## W at the Σ7 (321)[1̄11] symmetric tilt grain boundary in bcc Mo, on a Mo site at a distance of 2.0 Å from the grain boundary plane, 1 solute atom per 0.93 nm² of boundary
DFT (r2SCAN) results
remark: this method missed its lab check
solute segregation energy, referenced to a substitutional site in bulk Mo (negative values favour segregation): 0.06 eV